1. Sc6Ga2CN7 in Cm, close pair: r2SCAN closest separation of the C atom pair 2.096 Å